[r²SCAN] m-zirconia, Sr_Zr–N_O center, -1 charge state, on the oxygen site with 3 zirconium neighbors between 2.05 and 2.16 Å: Bader charge of one Zr atom 2.4 Å from the defect center = 2.56 e, Bader charge of one O atom 2.5 Å from the defect center = -1.29 e, Bader charge of one Zr atom 2.6 Å from the defect center = 2.58 e, O Bader charge averaged over 2 atoms of the type with the lower signed value among 2 types 2.7 Å from the defect center = -1.31 e, Bader charge on a single O atom at 2.7 Å from the defect centre, the higher of 2 distinct values there = -0.98 e, O Bader charge averaged over 2 atoms located 3.0 Å from the center of the defect = -1.33 e